DFT results

At the derived from G0W0 from r²SCAN level, CdSb$_{2}$Br$_{2}$ in #166 (start: r²SCAN) shows a theoretical absolute deviation of the G₀W₀ quasiparticle gap from 0.95 eV of 0.47 eV.